O3 on CH3/Ru(0001) at a precoverage of 5.9 CH3/nm², A = 1.02 nm² by RPBE//rev-vdW-DF2 (remark: the same calculation in rev-vdW-DF2 missed its lab check on clean surfaces; includes a transfer of charge that depends on the cell, and is probably overstated; an adsorbed state may be short-lived; only a state on top of the layer, and a chemisorbed one may have been missed; it may split as it lands) -> adsorption energy, with more negative values meaning stronger binding -0.48 eV